triclinic RbKGeSe3 (P-1)
functional: r²SCAN+rVV10
formation energy per atom: -1.02 eV per atom

cubic BaLaMg4 (F-43m)
functional: r2SCAN meta-GGA
formation energy per atom: -0.09 eV per atom